rev-vdW-DF2 predicts that a sheet of PbTiCl6 (R3) (1 layer) (remark: doubtful) has an ionization energy of 7.74 eV.